Computed values

r2SCAN shifted to the HSE06 gap predicts that KRuTeO6 (P312) has a real part of the refractive index at 589 nm with the electric field perpendicular to c of 2.31 and an index of refraction for c-polarized light (589 nm) of 1.93.
r2SCAN+U+rVV10 gives VI2·2H2O (P-1, #2) an electron effective mass along a of 0.83 m0, an effective electron mass at 16° to the [011] direction of 8.4 m0 and an effective electron mass at 16° to the [01−1] direction of 42 m0.
DFT (r2SCAN) gives Al2IrLa (R-3m, #166) a number of 5d electrons per lanthanum atom in filled states of 2.1, a DOS-weighted average of E − EF over occupied La 5d states of -1.71 eV, a number of 4f electrons per lanthanum atom in filled states of 0.1, a DOS-weighted average of E − EF over occupied La 4f states of -1.55 eV, a number of 5d electrons per iridium atom in filled states of 8.2 and a DOS-weighted average of E − EF over occupied Ir 5d states of -2.82 eV.
DFT (r2SCAN) gives LaRh2In (P4/mmm) an Im ε_inter at ħω = 3 eV of 14 and an Im ε_inter at ħω = 5 eV of 11.
r2SCAN+rVV10 gives At2Hg5 (C2/m, #12) a mh* (∥ b) of 0.28 m0, an effective mass of holes at 3° to the ab-plane normal of 0.59 m0 and a valence-band hole effective mass at an angle of 3° to a of 2.0 m0.
DFT (r2SCAN) predicts that As4HfNi3PdZr2 (Pm, #6) has a number of 5d electrons per hafnium atom in filled states of 3.1, a DOS-weighted average of E − EF over occupied Hf 5d states of -3.26 eV, a number of 4d electrons per zirconium atom in filled states of 3.1, a DOS-weighted average of E − EF over occupied Zr 4d states of -3.07 eV, a number of 3d electrons per nickel atom in filled states of 8.9 and a DOS-weighted average of E − EF over occupied Ni 3d states of -2.25 eV.
r2SCAN+rVV10 predicts that LaRuSb3 (Pbcm, #57) has a number of 5d electrons per lanthanum atom in filled states of 2.3, a DOS-weighted average of E − EF over occupied La 5d states of -2.79 eV, a number of 4f electrons per lanthanum atom in filled states of 0.2, a DOS-weighted average of E − EF over occupied La 4f states of -1.65 eV, a number of 4d electrons per ruthenium atom in filled states of 7.6 and a DOS-weighted average of E − EF over occupied Ru 4d states of -2.48 eV.
r2SCAN+rVV10 gives AlInSe3 (P6_1, #169) an n-type DOS effective mass of 0.98 m0, a Nc at 300 K of 2.4e+19 per cm³, a spacing of the two lowest CBs of 0.08 eV, a hole effective mass of 1.7 m0, a m*_DOS,h of 5.7 m0 and an effective valence band density of states (300 K) of 3.4e+20 per cm³.